Simulation summary

atomic nitrogen incorporated interstitially just below the (110)-oriented Nb surface, N: 1.6 at./nm², strongest-binding site 2.15–4.3 Å deep / rev-vdW-DF2 (remark: this method missed its lab check on pure metals) / N absorption energy E<sub>abs</sub> referenced to gas-phase NH<sub>3</sub> − 3/2 H<sub>2</sub> (negative values are exothermic) -1.82 eV / ΔE relative to on-surface N 0.04 eV
subsurface P interstitial at the Si-terminated Mo<sub>3</sub>Si(110) surface, P in its lowest-energy position at depths up to 2.15 Å, 1.5 atoms nm⁻² / r2SCAN+rVV10 on rescaled rev-vdW-DF2 geometries (remark: the same calculation in rev-vdW-DF2 missed its lab check on pure metals; a host atom moved far off its site; metastable, as a structure with a displaced host atom lies lower) / P absorption energy E<sub>abs</sub> referenced to gas-phase PH<sub>3</sub> − 3/2 H<sub>2</sub> (negative values are exothermic) 1.91 eV / ΔE relative to on-surface P 3.14 eV